First-principles data

Q: What does r²SCAN give for VCo2Ni [R-3m] (remark: doubtful)?
A: The calculated bandgap energy is 0.00 eV.